{"compound": "thortveitite-type In2Ge2O7", "space_group": "C2/m, #12", "system": "uniaxial strain ε = +2% along [010]", "method": "PBEsol+D3(BJ)", "calculated smallest direct gap [eV]": 1.946, "experimental value": "unstrained In2Ge2O7 (C2/m): band gap = 4.43 eV"}
{"compound": "MnCl3", "system": "sheet", "method": "DFT-LDA", "ionization potential [eV]": 6.12}
{"compound": "SiSn", "space_group": "Cm, #8", "system": "uniaxial strain ε = -1% along [010]", "method": "SevenNet-l3i5 (machine-learned potential)", "volume [Å³ per atom]": 27.1}
{"compound": "Si2N2O", "space_group": "Cmc2_1, #36", "system": "uniaxial strain ε = +0.5% along [001]", "method": "HSE06@PBE", "calculated smallest direct gap [eV]": 6.362}